First-principles data

We ran ωB97M-V/C-PCM//B3LYP-D4 on NH3 attack on an Al(OH)2(H2O)-NHAl(OH)2(H2O) cluster representing AlN with Al–N bond rupture in aqueous medium (extra explicit waters: 3, etchant: 1 M, path: new group binds to the metal first) (remark: this method missed its lab check; the change with temperature is unreliable; the metal has fewer neighbors than in many solids, so may react far more easily than its film; the metal may hold too few waters; ωB97M-V's barriers on metals are below measured ones; forms with a further bridge, which can be much lower, were left out) and found that its log10 of the per-bond transition state theory rate in s⁻¹ at 80 °C in 1 M etchant is 4.8.
When the arsenic vacancy with 2 added fluorine atoms near the interface of Al2O3 on As-terminated GaAs(001) (0.7 Å deep in GaAs, interface 1, top As-terminated GaAs(001)/Al2O3 interface) is calculated with HISS (remark: one site in one model; a metastable level in HSE06; the same calculation in HSE06 missed its lab check), the E(0/-1) − EV, with EV of GaAs is 0.93 eV.
We ran PBEsol on rescaled r²SCAN geometries on a freestanding [100]-oriented nanowire, 0.76 nm in diameter, of Cu3Al in Pmmn (transport along the wire at 300 K, repeat unit Al4Cu12 (16 atoms), axes chosen so that a is shorter than b) (remark: not checked against measurements) and found that its ballistic conductance at -0.2 eV relative to the Fermi level is 8.22 G₀, its ballistic conductance at -0.1 eV relative to the Fermi level is 6.09 G₀, its ballistic conductance at +0.1 eV relative to the Fermi level is 6.42 G₀ and its ballistic conductance at +0.2 eV relative to the Fermi level is 6.03 G₀.
We ran LDA on an α-In2Se3-type monolayer of Ga2O3 (relaxed from a polar start, fourfold metal below and sixfold above) (remark: not checked against measurements) and found that its calculated energy gap is 1.46 eV.
When the 3C polytype of SiC (F-43m) with oxygen substituting for 3.12% of the carbon at a dopant density of 1.5×10²¹ cm⁻³ (periodic impurity array (q = 0), undoped r2SCAN latt. params., site sym. 3m, w/o SOC) is calculated with r²SCAN (remark: the same calculation in HSE06 missed its lab check; another form is close in energy, and other methods may prefer it), the calculated bandgap shift upon doping, measured between the host-like band edges is 0.007 eV.
When a N–vacancy defect pair (N_C–Va_C) in diamond (carbon) (charge 0, spin 1/2, about Cs symmetry, nucleus: C with 4 C at 1.53 to 1.55 Å, 2.42 Å from the atom with the most spin, mean of 2 alike, the lower in isotropic coupling's size of 2 such) is calculated with r²SCAN on HSE06 geometries (remark: may be spin-contaminated; in a test radical the isotropic part was over 25% off the all-electron value), the ¹³C Fermi contact term a is 36.6 MHz and the axial component b of the carbon-13 hyperfine tensor (A∥ = a + 2b) is 5.13 MHz.
When a Zn atom (bonded to 4 O; 3.92 Å from the defect) at an O vacancy holding one H (charge -1; as H on metal; the missing O was bonded to 1 Ga and 3 Zn; nearest metals Zn at 1.8 Å, Zn at 1.9 Å, Ga at 2.3 Å, Zn at 2.4 Å and Zn at 3.3 Å) in amorphous Ga-Zn-O with Ga:Zn = 1:2 is calculated with LAK on r²SCAN geometries (remark: such values missed their lab check; a learned potential made the glass; metals trap two of the electrons, and in HSE06 such forms are almost never as stable as charge +1; includes a lasting rearrangement of the glass), the nuclear quadrupole coupling constant C_Q of ⁶⁷Zn is -29.4 MHz.
When the reaction Zr* + 4 F* + 4 Si(CH3)3(OCH3)(g) → Zr(OCH3)4(g) + 4 SiF(CH3)3(g) at the added Zr atom (originally bonded to 6 F) on (100) surface of β-ZrF4 with one ZrF4 unit added (surface unit cell of 1.54 nm²) is calculated with r²SCAN+rVV10 (remark: this method missed its lab check on which materials etch), the overall reaction energy, normalised to the number of atoms removed is 1.79 eV.
When SiC (carborundum) in F-43m (fully relaxed (001)[100] shear deformation) is calculated with r²SCAN (remark: this method missed its lab check; the crystal gives way abruptly), the ideal shear strength (ISS) taken as the first peak in true stress is 67.6 GPa.
When the band of the bend of OH bonded to Si and Zn (one mode per cell) at the reacting site after the step Zn-O-H* + Hf(NMe2)4 → Zn-O-Hf(NMe2)3* + HNMe2 (earlier: ZnMe2 binds at O-H and loses Me as CH4, then H2O replaces the grafted group's Me with OH, releasing CH4) on α-cristobalite SiO2(101) slab bearing 4.9 single silanols (≡Si-OH) per square nanometer of surface (1.6 nm² supercell) is calculated with GGA-PBEsol (remark: not checked against measurements; the product may have lower forms), the IR intensity per cell with the field normal to the surface is 13 km/mol.
When acidic Si–O hydrolysis (cluster: Si(OSiH3)(OH)2-OSiH3, model for: SiO2, etchant: aq. H3O⁺) (with 4 extra explicit water molecules and 1 M etchant, via an associative route) is calculated with LC-ωPBE-D3(BJ)/SMD//B3LYP-D4 (remark: this method missed its lab check; probably too high, as the hydronium must stay beside the bond), the largest free energy barrier at 25 °C measured from the reactants or any preceding minimum is 79.6 kJ/mol and the log10 of the per-bond transition state theory rate in s⁻¹ at 25 °C in 1 M etchant is -1.2.
When Ge(GeH3)3-H + H2O2 + HF in water, oxidation at the Ge-H bond (cluster model of germanium) (+3 explicit H2O, [preassociated etchant] = 1 M, one-step oxidation) is calculated with ωB97M-V/SMD//B3LYP-D4 (remark: this method missed its lab check), the Gibbs free energy of the reactant complex relative to the separated reactants at 25 °C is 22.5 kJ/mol and the Gibbs free energy change from the separated reactants to the product complex at 25 °C is -338.2 kJ/mol.
When RhCl3 on NH-precovered Rh(111) (7.9 NH/nm²) (1.01 nm² surface supercell) is calculated with RPBE//rev-vdW-DF2 (remark: the same calculation in rev-vdW-DF2 missed its lab check on clean surfaces), the adsorbate binding energy (negative = attractive) is -1.98 eV.
We ran r²SCAN on 4H-SiC (space group P6₃mc) with 1.56% of the Si atoms replaced by Mg (7.6×10²⁰ cm⁻³) (periodic supercell, dopant charge state q = 0, k site next to 4 C, undoped r2SCAN cell parameters, site point group 3m, SOC not included) (remark: not checked against measurements; another form is close in energy, and other methods may prefer it) and found that its total moment μ_tot per dopant is 2 Bohr magnetons, its on-site magnetic moment of magnesium is 0.05 Bohr magnetons and its magnetic moment on the atoms neighboring Mg is 0.67 Bohr magnetons.
When an O atom (bonded to 4 Zn; 3.15 Å from the defect) at interstitial H (charge +1; as a hydroxyl; nearest metals Zn at 2.3 Å, Zn at 2.5 Å, Zn at 2.5 Å, Zn at 2.6 Å and Zn at 2.7 Å) in amorphous Ga-Zn oxide (Ga:Zn = 1:5) is calculated with LAK on r²SCAN geometries (remark: such values missed their lab check; a learned potential made the glass), the ¹⁷O QCC (C_Q) is -1.42 MHz.
When Mg,Mo-codoped polar orthorhombic HfO2 (Pca2₁) with 6.25% Mg and 6.25% Mo on the cation sites (stress-free, single Hf28Mg2Mo2O64 special quasirandom structure, lowest-barrier path found without constraints for polarization reversal in 32 formula units) is calculated with r²SCAN (remark: not checked against measurements; the saddle is unconfirmed), the polarization switching barrier is 35.1 meV per formula unit.
We ran HSE on interstitial Mo in rhombohedral dibismuth tritelluride (using elemental reference phases for the atomic chemical potentials) (remark: a lower state may be missing; a hybrid suits this metal reservoir poorly; not checked against measurements) and found that its ΔHf (EF = E_VBM + Eg/2) is 1.32 eV, its most stable charge state with the Fermi level at midgap is 3 e, its formation energy at the VBM for charge state +3 is 0.02 eV, its formation energy at the VBM for charge state +1 is 1.69 eV and its formation energy at the VBM for charge state 0 is 2.53 eV.
We ran GGA-PBEsol on a single Sn adatom at a type-A step edge (square microfacet) of Re(0001) and found that its energy at the lower step edge relative to the terrace is -1.123 eV.
We ran RPBE on CoSi2(111) (Si-terminated)/Ru(0001) CSL interface with Mn in place of Co (0.86 nm² of interface per solute atom, supercell with 7:13 surface cells, rotation angle 5.2°, in-plane strains in Ru of 2% and 2%) (remark: the same calculation in r2SCAN missed its lab check; an idealized interface, with no sites tried inside the Ru; the conductor would break within itself first) and found that its effect of solute on work of separation, per solute atom, Rice-Wang (positive = cohesion-enhancing, negative = embrittling), CoSi2-side fracture surface carrying the solute is 0.62 eV.
When a gain peak (mostly the symmetric N-H stretch of hydrogen-bonded NH2 bonded to Hf and Si) in the infrared difference spectrum (after less before, reacting groups only, field normal to the surface, 20 cm-1 line width) of the step N-HfCl3* + N2H4 → N-HfCl2(NHNH2)* + HCl (earlier: HfCl4 binds at N-H and loses Cl as HCl) on NH2/NH-terminated β-Si3N4(0001) (6.0 NH2 nm⁻², 6.0 NH nm⁻²) (1.5 nm² supercell) is calculated with r²SCAN+rVV10 (remark: such values missed their lab check in r2SCAN+rVV10; the product may have lower forms), the harmonic vibrational frequency is 3344 cm^-1.
We ran r²SCAN on Si on Y's site next to interstitial O in cubic Y2O3 in Ia-3 (charge -1, C1 symmetry, local vibrational mode: the 5th highest of 5 found about its light atoms) (remark: its lab check passed, but had no case like this; may lie within the host's longitudinal optical band) and found that its harmonic frequency is 636 cm^-1 and its harmonic vibrational frequency with ¹⁸O substituted for ¹⁶O at the defect O atom is 631 cm^-1.
When the gas-phase dissociative ionization e⁻ + Si(OMe)2(OiPr) → Si(OMe)2⁺ + OiPr + 2 e⁻ is calculated with CCSD(T)//ωB97X-D3(BJ) (remark: not checked against measurements), the thermochemical threshold at 0 K is 11.53 eV.
When a Cl–N defect pair (Cl_S–N_S) in 2H-moly disulfide in P63/mmc (2H polytype, at the measured lattice, charge 0, C3v symmetry, local vibrational mode: the 2nd highest of 3) is calculated with RPBE, the harmonic frequency is 547 cm^-1.
We ran r²SCAN on r²SCAN+rVV10 geometries on the reaction Ge-O + CH3OH → Ge-OCH3 + H-O of one molecule with one Ge-O bond in GeO2 in non-crystalline form (bond with min. ETS among those tested) (remark: barely checked against measurements; a learned potential made the glass; probably about 0.2 eV too low, to judge by coupled cluster on molecules; the attacked bond doesn't fully break) and found that its activation energy relative to the molecule's lowest-energy state next to the bond is 0.54 eV.
We ran PBEsol ΔSCF on r²SCAN+rVV10 geometries on a surface N atom (bonded to 3 Al, and to Zn of the adsorbate; 1.8 Å below the adsorbate-free surface's top heavy atom) beside the adsorbed product of the step N-H* + ZnEt2 → N-ZnEt* + C2H6 on AlN(10-10) with one NH2 adsorbed at each top-layer Al site and one H at each top-layer N site (surface coverage 1.08 nm⁻²) (remark: its lab check passed, but had no case like this; the product may have lower forms) and found that its binding energy Eb of the nitrogen 1s level with respect to the vacuum level of the surface without adsorbates (calibrated to one measured line) is 400.83 eV and its nitrogen 1s core-electron binding energy shift (ΔCEBE) from the same level in the substrate is -0.12 eV.
When an Ru atom inserted into amorphous SiBCN containing 8% H (net charge 0, mean of per-cell minimum-energy sites) is calculated with r²SCAN (remark: not checked against measurements; the glass is a bond-switching model; the guest binds to a flaw of the glass in some cells; the glass settled further in some cells), the solution energy referenced to bulk Ru is 1.41 eV and the solution energy relative to a free Ru atom is -4.86 eV.
When the ligand transfer F* + GaCl3 → Cl* + GaFCl2, which hands Cl to a top In atom (originally bonded to 6 F) on InF3 (01-12) surface (surface unit cell of 1.17 nm²) is calculated with HSE06-D3(BJ)//r²SCAN+rVV10 (remark: r2SCAN+rVV10 missed its lab check on barriers; a higher saddle may lie on the way; a more strongly bound state lies off this path), the overall activation energy with desorption included, taken as the largest climb from any state to a later one is 1.68 eV.
When the gas-phase protolysis WH3F3 + H2 → WH4F2 + HF is calculated with transition-state theory with Eckart tunneling on PW6B95-D3(BJ)//ωB97X-D3(BJ) (remark: the same calculation in ωB97M-V missed its lab check on rates), the common logarithm of the high-pressure limiting rate coefficient in cm³ molecule⁻¹ s⁻¹ at 100 °C is -29.2, the common logarithm of the high-pressure limiting rate coefficient in cm³ molecule⁻¹ s⁻¹ at 200 °C is -25.6, the common logarithm of the high-pressure limiting rate coefficient in cm³ molecule⁻¹ s⁻¹ at 300 °C is -23.3 and the common logarithm of the high-pressure limiting rate coefficient in cm³ molecule⁻¹ s⁻¹ at 400 °C is -21.6.
We ran DD-PBE0 on r²SCAN geometries on an Pd atom dissolved interstitially in amorphous HfO2 (charge state +2, EF at midgap, averaged over the lowest-energy site of each cell) (remark: not checked against measurements; a learned potential made the glass; the glass settled further in some cells) and found that its solution energy relative to a free Pd atom is -0.94 eV.
We ran harmonic transition-state theory on RPBE//rev-vdW-DF2 on the reaction Ru(cymene)(chd)* + O* → Ru(cyclo[CH2CHCHCHCHCH])(cymene)* + OH* on Ru(0001) precovered with 7.5 O per nm² (1.59 nm² cell, chd: 1,3-cyclohexadiene, cymene: p-cymene) (remark: includes a transfer of charge that depends on the cell, and is probably overstated; may be too fast, as any rise to the separated fragments isn't counted) and found that its log10 of the forward reaction rate per site in s⁻¹ at unit coverages and 200 °C is 2.1, its log10 of the forward reaction rate per site in s⁻¹ at unit coverages and 300 °C is 3.8 and its log10 of the forward reaction rate per site in s⁻¹ at unit coverages and 400 °C is 5.1.
When Sb on Cd's site in zinc-blende CdTe in F-43m (net spin 0 μB at charge +1 and 1 μB at charge 0) is calculated with DD-r²SCAN (remark: such values missed their lab check), the vertical photoionization energy for electron emission from charge state 0 is 1.17 eV and the vertical optical emission energy, defect to valence band, charge 0 before capture is 0.63 eV.
We ran r²SCAN+rVV10 on rev-vdW-DF2 geometries on an ordered monolayer of the thiol C6H6S (R-SH → RS* + ½ H2, R = phenyl) on bare (100)-oriented TiC surface (4.29 × 10¹⁴ molecules/cm², 2 per cell) (remark: this kind of calculation missed its lab check; such changes were mostly too negative) and found that its ΔWF upon coating is -0.77 eV.